Simulation summary

formula  space group  case  method  result
orthorhombic Nd$_{2}$Co$_{2}$In  Cmmm, No. 65  (061) facet  DFT (r2SCAN)  electron work function 3.59 eV
trigonal MnPdTeO$_{6}$  P$\bar{3}$1c, No. 163  gap: HSE06, wavelength: 589, thickness: 200  r²SCAN+U with independent particles and HSE06's gap  linear absorption coefficient at a wavelength of 589 nm 0.00 per μm; photovoltaic efficiency limit for an absorber thickness of 200 nm 12.0 %; ε$_{∞}$ (IPA) 6.05